bare Co(0001) versus methylated amorphous SiO2 (a model of SiOCH), with 2.8 Si-CH3 and 1.4 OH per nm², initial uptake of bis(ethylcyclopentadienyl)ruthenium after the inhibitor (dimethylamino)trimethylsilane (100 Pa; a layer with a one-molecule gap in each cell wherever it stays, which leaves SiOCH with none), P_prec = 10 Pa / transition-state theory on optB88-vdW//r2SCAN+rVV10 (no better than guessing on published processes) (remark: r2SCAN+rVV10 missed its lab check on sticking probabilities; first steps on ideal surfaces, not a film's selectivity; one patch of a glass that a learned potential made; the limits are for a further step that takes 1 s or no time; the slab may have a lower form; this approach missed its lab check on selectivity; uptake on Co(0001) is rough; uptake on SiOCH may be too high) / lower limit of log10 of the uptake rate on Co(0001) over that on SiOCH (150 °C) 12.6 / upper limit of log10 of the uptake rate on Co(0001) over that on SiOCH (150 °C) 18.1